Calculations on a neutral K interstitial in KBaVF6 (P3m1) (27-atom cell) with HISS yield a calculated highest occupied to lowest unoccupied eigenvalue gap of 0.876 eV, a M_tot per cell of 7 μB and a maximum spin magnetic moment on a single atom of 2.345 μB.
Calculations on a vanadium-for-Zr substitution in monoclinic ZrO2 (P21/c, No. 14) (1 in 8) with r²SCAN yield a M_tot per cell of 1 μB.
With HSE06+D3, we obtain for a 2D form of PtTiSe4 (C2/m, No. 12) (1 layer) a cleaving energy of 0.30 J/m^2.
With HSE06+D3(BJ), we obtain for a sheet of TcCl3 (C2/m) (2 layers) (remark: doubtful) a conduction band minimum below the vacuum level of 5.60 eV.
Calculations on a 2D form of ordered BiSbS0.5Te2.5 (P2/m, No. 10) (2 layers) with HSE06+D3 yield a calculated bandgap of 0.84 eV.
Calculations on a neutral missing Ti atom (14-fold site) in Ti5Si3 (I4/mcm, No. 140) (32-atom cell, Si-rich) with GGA-PBEsol yield a formation energy of 1.88 eV.
Calculations on V2MoAu (P4/nmm) with BEEF-vdW yield a calculated bandgap of 0.00 eV.
Calculations on a Sn-for-Sb substitution in Pd6Y2Sb3 (P31m, No. 157) (1 in 9) with TM (remark: doubtful: it includes the strain energy of another functional's geometry) yield an energy of substitution of 0.12 eV.
With r²SCAN, we obtain for F substituting for O (6-fold site) in RbSr2BiO5 (Immm) (1 in 20) an energy of substitution of -0.66 eV.
With MS-B86bl, we obtain for W2IrRh5 (Amm2) a calculated bandgap of 0.00 eV.
Calculations on the Mg2SiO4 (001) surface (Fddd, No. 70) (5.4 Å film) with HISS yield an ionization energy of 8.66 eV.
Calculations on Sr6GeN2 (C2/m, No. 12) with PET-OMat-S (machine-learned potential) yield a G_Hill of 16.33 GPa, a VRH-averaged elastic modulus E of 41.34 GPa, a Poisson's ratio (Voigt–Reuss–Hill average) of 0.266, a polycrystalline longitudinal sound velocity of 3.764 km/s, a shear sound speed (polycrystalline) of 2.126 km/s and a Debye temperature (elastic) of 221.8 K.